PBE predicts that CaAl2Ge2 [P-3m1] (keeping the CaAl2Si2 lattice) has a near-Fermi-level density of states (DOS, window half-width ≈ 0.2 eV) of 0.115 states/eV per atom.

r²SCAN gives TiMoN2 [P-6m2] a near-Fermi-level density of states (DOS, window half-width ≈ 0.2 eV) of 0.285 states/eV per atom and an average v_F of 2.218 10⁵ m/s.

rVV10 predicts that AuGaSeTe [P3m1] (at 2 GPa) has a near-Fermi-level density of states (DOS, window half-width ≈ 0.2 eV) of 0.240 states/eV per atom and an average v_F of 2.930 10⁵ m/s.

revTPSS gives IrPt2NiSi4 [Pm] a near-Fermi-level density of states (DOS, window half-width ≈ 0.2 eV) of 0.248 states/eV per atom.

revPBE gives titanium(III) nitride a near-Fermi-level density of states (DOS, window half-width ≈ 0.2 eV) of 0.434 states/eV per atom and an average v_F of 6.916 10⁵ m/s.

WC predicts that VFe [Pm-3m] has a near-Fermi-level density of states (DOS, window half-width ≈ 0.2 eV) of 1.366 states/eV per atom, an average v_F of 2.759 10⁵ m/s, a spin polarisation of the electronic states near the Fermi level of 60.32 % and a largest local spin magnetic moment μ_spin of 0.783 Bohr magnetons. Experimentally, VFe (Pm-3m) has an ordered moment of 1.14 μB (CsCl type, ordered, for Fe, approximate, derived from sublattice moments of 80% ordered sample).

PBE gives FeCo2Ni [P4/mmm] a near-Fermi-level density of states (DOS, window half-width ≈ 0.2 eV) of 0.902 states/eV per atom, an average v_F of 3.223 10⁵ m/s, a spin polarisation of the electronic states near the Fermi level of -68.52 % and a largest local spin magnetic moment μ_spin of 2.707 Bohr magnetons.

SCAN gives elemental bismuth [P4/nmm] (at 0.5 GPa) (remark: doubtful) a near-Fermi-level density of states (DOS, window half-width ≈ 0.2 eV) of 0.544 states/eV per atom and an average v_F of 14.10 10⁵ m/s.